PBEsol predicts that W substituting for Nb in HfNbCN in P3m1 (11.1% W) has an electronic density of states near the Fermi level (within about 0.4 eV) of 0.216 states/eV per atom.
LDA gives monoclinic Ni2PdPtSiGe3 in Pm an electronic density of states near the Fermi level (within about 0.4 eV) of 0.285 states/eV per atom.